First-principles data

## Ti2CSb2 [P63/mmc]
DFT (PBE) results
net magnetic moment: 0.0 μB/atom